Within r2SCAN+rVV10, the reaction N-H* + N-Al(NH2)2* → (N)2Al(NH2)* + NH3 (condensation; following N-H* + AlMe3 → N-AlMe2* + CH4 and then N-AlMe2* + NH3 → N-AlMe(NH2)* + CH4 and then N-AlMe(NH2)* + NH3 → N-Al(NH2)2* + CH4; the grafted Al is bonded to one N and two NH2 of the surface) on β-Si3N4(0001) with respective NH2 and NH surface densities of 6.0 and 6.0 nm⁻² (1.50 nm² cell) is found to have a vacuum-referenced highest occupied level of the reacted slab once any volatile product has desorbed of -4.17 eV, a position of the reacted slab's lowest empty electronic state relative to E_vac after release of any product gas of -0.74 eV and a change in outward dipole moment per cell from the pre-reaction to the post-reaction surface (any gaseous product removed) of 0.21 e Å.
The reaction O-SiH2Me* + H2O → O-SiHMe(OH)* + H2 (co-reactant's ligand exchange; following O-H* + SiH3Me → O-SiH2Me* + H2; the grafted Si is bonded to one O of the surface) on a-SiO2 surface with an areal OH density of 4.1 × 10¹⁴ cm⁻² (1.45 nm² cell) was studied in r2SCAN+rVV10 (remark: one patch of a glass that a learned potential made), where its pre-reaction HOMO level of the slab relative to E_vac equals -8.16 eV, its vacuum-referenced LUMO level of the slab prior to the reaction equals -2.00 eV and its Δμ_z per cell at the TS relative to the surface before reaction (z along the outward normal) equals 0.23 e Å.
Within r2SCAN+rVV10, the etch step (*Si)(*SiH)2Si• + HBr(g) → (*Si)(*SiH)2SiBr + H(g) (the dangling bond taking Br from HBr) on H-terminated Si(110) (one H per surface Si atom) (1.25 nm² cell) (remark: its k-points omit Γ, so the gap may be too wide) is found to have an E_HOMO (slab, before reaction, vs. vacuum) of -5.07 eV, an E_LUMO − E_vac of the slab before reaction of -3.87 eV, a vacuum-referenced energy of the slab's highest occupied state after reaction and desorption of any volatile product of -5.47 eV and a bottom of the slab's unoccupied states relative to vacuum at the end of the step, with any evolved gas removed of -3.39 eV.